First-principles data

At the DFT (r2SCAN) level, B on C's site with added H near the interface of SiO2 on 4H-SiC(11-20) (2.2 Å into the 4H-SiC from interface 1) (remark: one site in one model; shallow levels aren't counted) shows a most stable defect charge state at the valence-band edge of 4H-SiC of 1 e and a defect charge state with the Fermi level at the conduction band edge of 4H-SiC of 0.00 e.